First-principles data

[PBEsol on HSE06 geometries] wurtzite AlN, nickel replacing aluminum, charge +1, spin 1, about C3v symmetry, nucleus: Ni with 4 N at 1.89 to 1.93 Å, part of the defect and with the most spin (remark: transition-metal guests' couplings missed their lab check; may be spin-contaminated; the orbital term is left out, and may be large): b(⁶¹Ni) (A∥ = a_iso + 2b) = 33.6 MHz
[DD-PBE0 on HSE06 geometries] C [Fd-3m], Ni on C's site, charge +1, spin 1/2, about C2v symmetry, nucleus: Ni with 4 C at 1.75 to 1.78 Å, part of the defect and with the most spin (remark: transition-metal guests' couplings missed their lab check; the orbital term is left out, and may be large): b(⁶¹Ni) (A∥ = a_iso + 2b) = -46.5 MHz
[r2SCAN on HSE06 geometries] rutile SnO2, nickel replacing tin, charge -2, spin 1, about D2h symmetry, nucleus: Ni with 6 O at 2.08 to 2.09 Å, part of the defect and with the most spin (remark: transition-metal guests' couplings missed their lab check; the orbital term is left out, and may be large): b(⁶¹Ni) (A∥ = a_iso + 2b) = -2.91 MHz